Relaxed structures from a DFT study of AlMe2(OiPr) adsorbed on fluorinated bixbyite Y2O3(111), with 3.1 bridging F per nm²

They can include metastable forms and reference structures, such as a clean host or a free molecule. Learned potentials proposed many of the starting structures, and made any amorphous part.

A slab (AlC5F12H13O67Y48), relaxed in r2SCAN+rVV10 with the first 43 atoms held:
146
Lattice="14.9658 0 0 -7.4829 12.9608 0 0 0 33" pbc="T T F"
F 4.047 0.017 5.001
F 12.923 3.493 5
F 5.474 9.456 5.006
F 0.049 6.609 5.212
F -1.782 9.61 5.212
F 1.732 9.696 5.212
O 3.622 6.319 5.573
O -3.82 6.661 5.574
O 0.197 12.935 5.573
O 10.936 0.109 5.799
O 9.258 3.16 5.781
O 2.113 3.43 5.799
O 5.593 3.358 5.781
O 7.597 6.435 5.781
O 9.4 9.412 5.8
Y -1.974 5.538 6.064
Y 3.67 8.479 6.064
Y -1.698 11.896 6.064
Y 3.773 2.04 6.223
Y 7.346 2.067 6.154
Y 11.31 2.242 6.223
Y 9.499 5.325 6.154
Y 5.602 5.561 6.154
Y 7.366 8.671 6.223
Y 0 8.637 6.348
Y 1.764 5.469 6.401
Y -3.626 8.694 6.401
Y 1.86 11.75 6.401
Y 0.272 2.369 6.498
Y -5.563 11.536 6.499
Y 5.291 12.004 6.497
O 1.866 0.789 6.745
O 13.347 1.215 6.743
O 7.237 10.947 6.746
O 5.519 0.789 7.097
O 11.52 4.381 7.097
O -0.263 4.499 7.071
O 5.409 7.783 7.095
O 3.713 10.479 7.072
O -3.451 10.934 7.072
O -1.658 7.551 7.281
O 1.77 7.746 7.28
O -0.112 10.617 7.281
O 7.581 2.312 8.303
O 5.692 5.229 8.298
O 9.159 5.392 8.295
O 11.037 1.945 8.46
O 3.648 2.42 8.463
O 7.754 8.58 8.453
O 2.032 5.156 8.619
O -4.043 8.619 8.616
O 1.997 12.157 8.617
O 0.254 2.141 8.719
O -5.739 11.663 8.725
O 5.5 12.102 8.715
Y 2.116 0.927 9.087
Y 13.097 1.364 9.087
Y 7.234 10.654 9.094
Y 5.633 1.339 9.19
Y 10.99 4.209 9.186
Y 5.819 7.407 9.184
Y 0.004 4.327 9.298
Y 7.479 4.316 9.348
Y -3.724 10.774 9.319
Y 3.731 10.794 9.294
Y 9.324 7.301 9.44
Y 9.147 1.23 9.46
Y 3.963 4.429 9.459
Y 1.865 7.296 9.519
Y -2.119 7.692 9.508
Y 0.232 10.952 9.512
O -0.244 6.488 9.892
O 1.971 9.521 9.894
O -1.727 9.9 9.867
O 4.031 0.004 10.016
O 12.941 3.48 9.988
O 5.481 9.456 9.983
O 7.204 0.083 10.202
O 11.298 6.207 10.163
O 3.922 6.689 10.173
O 5.778 3.228 10.37
O 9.279 3.395 10.376
O 7.373 6.324 10.368
O 13.191 0.879 11.316
O 1.655 1.087 11.331
O 7.604 10.982 11.319
O 0.273 4.14 11.521
O 9.429 7.855 11.511
O 3.79 11.132 11.494
O 9.566 0.848 11.566
O 3.436 4.261 11.554
O -3.979 10.643 11.584
O 1.616 7.46 11.837
O -1.876 7.82 11.841
O 0.218 10.719 11.808
Y -0.244 6.26 12.123
Y 2.177 9.664 12.146
Y -1.757 3.168 12.195
Y 5.621 9.852 12.186
Y -1.877 9.981 12.171
Y -3.938 12.91 12.187
Y 7.471 12.952 12.248
Y 3.631 6.421 12.4
Y -3.789 6.589 12.405
Y 0.194 12.95 12.412
Y 11.35 0.148 12.532
Y 9.374 3.08 12.527
Y 5.452 3.325 12.517
Y 7.614 6.575 12.518
Y 1.955 3.101 12.556
Y 9.178 9.69 12.564
O -2.102 5.203 12.803
O 4.008 8.559 12.807
O 7.369 2.212 12.856
O 9.369 5.277 12.879
O 5.686 5.494 12.882
O 3.803 1.959 13.048
O 7.273 8.674 13.049
O -1.951 12.245 12.967
O 11.367 2.307 13.053
F -0.056 2.029 13.389
F 5.754 11.898 13.397
F -5.733 11.991 13.37
F 2.128 11.914 13.501
F 1.925 5.197 13.576
F -4.175 8.507 13.667
H 0.702 8.489 14.112
O -1.415 10.137 14.459
H -1.544 7.457 14.649
Al -1.81 11.899 14.725
H 1.178 10.042 14.887
C 0.67 9.085 15.038
H 0.764 12.711 15.084
C -0.784 9.318 15.432
H 7.056 0.993 15.482
H -4.25 11.361 15.471
C -0.248 12.873 15.471
H 3.518 0.137 15.556
C -1.544 8.015 15.594
C -3.498 12.119 15.71
H 1.212 8.519 15.798
H -2.585 8.208 15.851
H -1.091 7.386 16.363
H -0.79 9.846 16.398
H -0.179 12.573 16.525
H -3.317 12.038 16.788

A slab (AlC5F12H13O67Y48), relaxed in r2SCAN+rVV10 with the first 43 atoms held:
146
Lattice="14.9658 0 0 -7.4829 12.9608 0 0 0 33" pbc="T T F"
F 4.047 0.017 5.001
F 12.923 3.493 5
F 5.474 9.456 5.006
F 0.049 6.609 5.212
F -1.782 9.61 5.212
F 1.732 9.696 5.212
O 3.622 6.319 5.573
O -3.82 6.661 5.574
O 0.197 12.935 5.573
O 10.936 0.109 5.799
O 9.258 3.16 5.781
O 2.113 3.43 5.799
O 5.593 3.358 5.781
O 7.597 6.435 5.781
O 9.4 9.412 5.8
Y -1.974 5.538 6.064
Y 3.67 8.479 6.064
Y -1.698 11.896 6.064
Y 3.773 2.04 6.223
Y 7.346 2.067 6.154
Y 11.31 2.242 6.223
Y 9.499 5.325 6.154
Y 5.602 5.561 6.154
Y 7.366 8.671 6.223
Y 0 8.637 6.348
Y 1.764 5.469 6.401
Y -3.626 8.694 6.401
Y 1.86 11.75 6.401
Y 0.272 2.369 6.498
Y -5.563 11.536 6.499
Y 5.291 12.004 6.497
O 1.866 0.789 6.745
O 13.347 1.215 6.743
O 7.237 10.947 6.746
O 5.519 0.789 7.097
O 11.52 4.381 7.097
O -0.263 4.499 7.071
O 5.409 7.783 7.095
O 3.713 10.479 7.072
O -3.451 10.934 7.072
O -1.658 7.551 7.281
O 1.77 7.746 7.28
O -0.112 10.617 7.281
O 7.59 2.312 8.298
O 5.72 5.232 8.293
O 9.175 5.409 8.304
O 11.045 1.947 8.464
O 3.657 2.421 8.451
O 7.763 8.583 8.461
O 2.039 5.143 8.614
O -4.045 8.608 8.617
O 1.999 12.138 8.621
O 0.249 2.154 8.723
O -5.753 11.671 8.715
O 5.495 12.104 8.721
Y 2.12 0.936 9.093
Y 13.102 1.364 9.087
Y 7.231 10.658 9.089
Y 5.641 1.331 9.185
Y 10.991 4.206 9.192
Y 5.828 7.409 9.184
Y 0.013 4.344 9.319
Y 7.489 4.315 9.347
Y -3.737 10.794 9.289
Y 3.726 10.793 9.303
Y 3.982 4.419 9.435
Y 9.147 1.214 9.457
Y 1.882 7.272 9.505
Y 9.329 7.304 9.464
Y -2.117 7.681 9.512
Y 0.23 10.922 9.521
O -0.23 6.509 9.863
O 1.977 9.498 9.896
O -1.755 9.906 9.892
O 4.033 0.017 9.981
O 12.946 3.484 10.017
O 5.478 9.462 9.991
O 7.21 0.046 10.173
O 11.295 6.196 10.209
O 3.947 6.673 10.154
O 5.803 3.22 10.366
O 9.28 3.388 10.369
O 7.389 6.336 10.376
O 13.194 0.886 11.331
O 1.651 1.092 11.319
O 7.604 10.98 11.318
O 3.448 4.231 11.506
O -4.065 10.681 11.485
O 3.746 11.115 11.531
O 9.555 0.842 11.55
O 0.257 4.19 11.586
O 9.452 7.859 11.572
O 1.661 7.401 11.822
O -1.898 7.792 11.815
O 0.205 10.622 11.846
Y 2.168 9.595 12.136
Y -1.994 10.017 12.131
Y -1.73 3.093 12.189
Y -0.218 6.34 12.171
Y 5.61 9.85 12.198
Y -3.866 12.903 12.184
Y -7.474 12.952 12.248
Y 3.682 6.376 12.392
Y -3.823 6.658 12.423
Y 0.104 12.89 12.402
Y 9.358 3.056 12.515
Y 5.466 3.3 12.516
Y 7.614 6.575 12.527
Y 9.159 9.756 12.533
Y 11.295 0.137 12.556
Y 1.986 3.101 12.564
O 4.024 8.528 12.809
O -1.941 12.15 12.805
O 7.363 2.173 12.881
O 9.369 5.274 12.858
O 5.718 5.467 12.874
O 3.816 1.959 13.05
O 11.365 2.312 13.043
O -2.139 5.155 12.962
O 7.282 8.688 13.052
F -0.033 1.997 13.368
F 5.749 11.893 13.387
F -5.702 11.992 13.397
F -3.873 8.867 13.483
F 2.009 12.055 13.591
F 2.232 5.094 13.676
H 0.235 9.106 14.2
O -0.523 6.596 14.479
H 1.729 8.136 14.453
Al -1.904 5.422 14.724
C 0.831 8.545 14.932
H 10.531 5.848 15.227
H -3.632 7.428 15.183
H 12.983 2.913 15.39
C -3.495 6.372 15.44
H -0.325 3.493 15.533
C 0.01 7.404 15.522
C -1.372 3.778 15.673
H 1.147 9.245 15.707
H 1.66 6.089 15.915
H -0.833 7.846 16.075
H -3.403 6.357 16.533
C 0.851 6.567 16.472
H -1.517 3.902 16.752
H 0.249 5.786 16.936
H 1.275 7.188 17.264

A slab (AlC5F12H13O67Y48), relaxed in r2SCAN+rVV10 with the first 43 atoms held:
146
Lattice="14.9658 0 0 -7.4829 12.9608 0 0 0 33" pbc="T T F"
F 4.047 0.017 5.001
F 12.923 3.493 5
F 5.474 9.456 5.006
F 0.049 6.609 5.212
F -1.782 9.61 5.212
F 1.732 9.696 5.212
O 3.622 6.319 5.573
O -3.82 6.661 5.574
O 0.197 12.935 5.573
O 10.936 0.109 5.799
O 9.258 3.16 5.781
O 2.113 3.43 5.799
O 5.593 3.358 5.781
O 7.597 6.435 5.781
O 9.4 9.412 5.8
Y -1.974 5.538 6.064
Y 3.67 8.479 6.064
Y -1.698 11.896 6.064
Y 3.773 2.04 6.223
Y 7.346 2.067 6.154
Y 11.31 2.242 6.223
Y 9.499 5.325 6.154
Y 5.602 5.561 6.154
Y 7.366 8.671 6.223
Y 0 8.637 6.348
Y 1.764 5.469 6.401
Y -3.626 8.694 6.401
Y 1.86 11.75 6.401
Y 0.272 2.369 6.498
Y -5.563 11.536 6.499
Y 5.291 12.004 6.497
O 1.866 0.789 6.745
O 13.347 1.215 6.743
O 7.237 10.947 6.746
O 5.519 0.789 7.097
O 11.52 4.381 7.097
O -0.263 4.499 7.071
O 5.409 7.783 7.095
O 3.713 10.479 7.072
O -3.451 10.934 7.072
O -1.658 7.551 7.281
O 1.77 7.746 7.28
O -0.112 10.617 7.281
O 7.574 2.329 8.295
O 5.696 5.236 8.302
O 9.166 5.412 8.299
O 11.038 1.951 8.453
O 3.651 2.425 8.46
O 7.756 8.588 8.463
O 2.049 5.148 8.616
O -4.032 8.618 8.619
O 2.005 12.148 8.617
O 0.25 2.141 8.715
O -5.753 11.665 8.72
O 5.489 12.095 8.724
Y 2.118 0.931 9.089
Y 13.094 1.364 9.093
Y 7.23 10.661 9.087
Y 5.636 1.335 9.186
Y 10.99 4.213 9.185
Y 5.828 7.41 9.189
Y 0.001 4.328 9.294
Y 7.483 4.322 9.348
Y -3.735 10.789 9.299
Y 3.711 10.795 9.319
Y 9.145 1.231 9.44
Y 3.977 4.42 9.459
Y 1.888 7.279 9.512
Y 9.338 7.31 9.459
Y -2.095 7.693 9.519
Y 0.24 10.946 9.508
O -0.221 6.488 9.893
O 1.956 9.502 9.866
O -1.74 9.923 9.892
O 4.029 0.01 9.989
O 12.934 3.481 9.982
O 5.473 9.464 10.015
O 7.212 0.069 10.164
O 11.317 6.216 10.173
O 3.955 6.676 10.201
O 5.785 3.224 10.376
O 9.274 3.409 10.369
O 7.391 6.339 10.37
O 13.194 0.88 11.319
O 1.651 1.093 11.317
O 7.599 10.979 11.331
O 9.572 0.863 11.512
O 0.264 4.108 11.494
O -4.032 10.65 11.522
O 3.436 4.247 11.565
O 9.457 7.851 11.554
O 3.726 11.081 11.584
O 1.693 7.408 11.807
O -1.828 7.827 11.838
O 0.229 10.672 11.841
Y -0.2 6.238 12.146
Y -1.937 10.038 12.124
Y 0 0.01 12.248
Y -1.759 3.162 12.186
Y 2.101 9.591 12.17
Y 5.668 9.912 12.186
Y -3.859 12.894 12.196
Y 3.636 6.313 12.411
Y -3.736 6.601 12.4
Y 0.12 12.943 12.405
Y 1.938 3.053 12.532
Y 9.371 3.075 12.518
Y 5.466 3.298 12.527
Y 7.638 6.572 12.517
Y 11.287 0.163 12.563
Y 9.193 9.712 12.556
O -2.073 5.205 12.807
O -1.924 12.175 12.804
O 7.37 2.204 12.879
O 9.399 5.285 12.882
O 5.715 5.468 12.856
O 11.36 2.321 13.049
O 4.098 8.524 12.966
O 7.279 8.684 13.048
O 3.799 1.958 13.053
F -0.054 2.024 13.397
F 5.77 11.925 13.37
F -5.696 11.99 13.389
F 1.772 5.157 13.501
F -3.943 8.69 13.577
F 1.973 12.319 13.668
H -0.481 8.093 14.115
O 2.003 9.11 14.456
Al 3.727 8.573 14.724
H -0.258 10.556 14.65
H 0.631 6.907 14.889
C 0.054 7.825 15.04
H 3.156 5.933 15.08
C 0.98 8.971 15.431
H 4.82 6.358 15.496
C 3.792 6.734 15.472
H 4.481 10.956 15.47
H 5.84 9.838 15.561
C 0.228 10.279 15.594
C 4.758 9.925 15.712
H -0.705 7.637 15.802
H 0.915 11.085 15.849
H 1.443 8.714 16.396
H -0.541 10.2 16.365
H 3.483 6.826 16.522
H 4.595 9.81 16.79

A slab (AlC5F12H13O67Y48), relaxed in r2SCAN+rVV10 with the first 43 atoms held:
146
Lattice="14.9658 0 0 -7.4829 12.9608 0 0 0 33" pbc="T T F"
F 4.047 0.017 5.001
F 12.923 3.493 5
F 5.474 9.456 5.006
F 0.049 6.609 5.212
F -1.782 9.61 5.212
F 1.732 9.696 5.212
O 3.622 6.319 5.573
O -3.82 6.661 5.574
O 0.197 12.935 5.573
O 10.936 0.109 5.799
O 9.258 3.16 5.781
O 2.113 3.43 5.799
O 5.593 3.358 5.781
O 7.597 6.435 5.781
O 9.4 9.412 5.8
Y -1.974 5.538 6.064
Y 3.67 8.479 6.064
Y -1.698 11.896 6.064
Y 3.773 2.04 6.223
Y 7.346 2.067 6.154
Y 11.31 2.242 6.223
Y 9.499 5.325 6.154
Y 5.602 5.561 6.154
Y 7.366 8.671 6.223
Y 0 8.637 6.348
Y 1.764 5.469 6.401
Y -3.626 8.694 6.401
Y 1.86 11.75 6.401
Y 0.272 2.369 6.498
Y -5.563 11.536 6.499
Y 5.291 12.004 6.497
O 1.866 0.789 6.745
O 13.347 1.215 6.743
O 7.237 10.947 6.746
O 5.519 0.789 7.097
O 11.52 4.381 7.097
O -0.263 4.499 7.071
O 5.409 7.783 7.095
O 3.713 10.479 7.072
O -3.451 10.934 7.072
O -1.658 7.551 7.281
O 1.77 7.746 7.28
O -0.112 10.617 7.281
O 7.581 2.308 8.304
O 5.693 5.228 8.298
O 9.159 5.39 8.295
O 11.036 1.943 8.461
O 3.648 2.419 8.464
O 7.755 8.579 8.452
O 2.032 5.156 8.619
O -4.045 8.617 8.615
O 1.996 12.157 8.617
O 0.254 2.142 8.72
O -5.741 11.664 8.724
O 5.501 12.102 8.715
Y 2.116 0.928 9.088
Y 13.097 1.363 9.089
Y 7.234 10.653 9.094
Y 5.633 1.336 9.192
Y 10.989 4.207 9.186
Y 5.82 7.406 9.184
Y 0.002 4.328 9.299
Y 7.479 4.314 9.348
Y -3.728 10.773 9.315
Y 3.733 10.794 9.292
Y 9.324 7.299 9.44
Y 9.146 1.227 9.465
Y 3.963 4.428 9.458
Y 1.865 7.297 9.52
Y -2.12 7.69 9.507
Y 0.232 10.952 9.511
O -0.245 6.49 9.894
O 1.972 9.523 9.894
O -1.729 9.9 9.853
O 4.03 0.003 10.018
O 12.94 3.479 9.99
O 5.482 9.454 9.982
O 7.203 0.08 10.209
O 11.298 6.205 10.163
O 3.922 6.69 10.172
O 5.778 3.228 10.369
O 9.279 3.391 10.376
O 7.373 6.322 10.368
O 13.19 0.877 11.318
O 1.655 1.086 11.332
O 7.603 10.98 11.32
O 0.272 4.142 11.522
O 9.431 7.853 11.511
O 3.795 11.133 11.49
O 9.565 0.843 11.573
O 3.435 4.263 11.553
O -3.988 10.642 11.579
O 1.618 7.463 11.836
O -1.88 7.822 11.846
O 0.214 10.712 11.812
Y -0.244 6.264 12.127
Y 2.182 9.67 12.142
Y -1.757 3.168 12.197
Y 5.623 9.851 12.185
Y -1.888 9.989 12.152
Y -3.937 12.911 12.19
Y 7.472 12.95 12.249
Y 3.63 6.423 12.399
Y -3.789 6.585 12.405
Y 0.195 12.941 12.426
Y 11.35 0.144 12.536
Y 9.374 3.078 12.527
Y 5.452 3.327 12.516
Y 7.614 6.572 12.518
Y 1.954 3.103 12.554
Y 9.179 9.685 12.568
O -2.099 5.203 12.811
O 4.008 8.562 12.808
O 7.369 2.213 12.857
O 9.369 5.273 12.878
O 5.686 5.495 12.882
O 3.803 1.961 13.043
O 7.272 8.671 13.049
O -1.949 12.237 12.966
O 11.368 2.305 13.055
F -0.056 2.029 13.388
F 5.754 11.896 13.399
F -5.733 11.987 13.371
F 2.129 11.884 13.491
F 1.924 5.198 13.576
F -4.189 8.482 13.683
H 0.351 8.372 14.001
O -1.575 10.105 14.446
Al -1.834 11.884 14.731
H 7.411 0.858 15.094
H -1.893 8.189 15.065
C 0.211 8.631 15.06
C -1.237 9.036 15.314
H 0.882 9.464 15.295
H 0.76 12.266 15.287
H 3.549 0.282 15.436
C -0.196 12.778 15.426
H -4.295 11.521 15.537
H 0.508 7.766 15.657
C -3.508 12.266 15.693
H -0.336 12.857 16.511
C -1.468 9.412 16.766
H -3.321 12.295 16.773
H -2.509 9.699 16.921
H -0.827 10.251 17.049
H -1.241 8.573 17.426

The free adsorbate (AlC5H13O), relaxed in r2SCAN+rVV10:
20
AlC5H13O
Al -0.703 1.282 0.074
C -2.393 2.028 -0.52
H -2.986 2.392 0.324
H -2.999 1.297 -1.058
H -2.245 2.889 -1.178
C 0.7 2.272 0.995
H 0.982 1.795 1.938
H 0.412 3.3 1.222
H 1.613 2.317 0.394
C 1.382 -1.532 -1.252
C 0.637 -1.225 0.036
C 0.109 -2.487 0.697
O -0.453 -0.367 -0.247
H 2.228 -2.197 -1.067
H 1.76 -0.614 -1.706
H 0.708 -2.013 -1.963
H 1.332 -0.728 0.732
H -0.425 -2.244 1.617
H -0.584 -2.994 0.023
H 0.924 -3.172 0.94
